Calculated properties

According to B2GP-PLYP-D3(BJ)//ωB97X-D3(BJ), gaseous RuF2Cl (name: chlorodifluororuthenium) (remark: not checked against measurements) has a vertical ionization potential of 10.51 eV, an adiabatic electron affinity (AEA) of 3.15 eV and a VDE (anion) of 4.05 eV.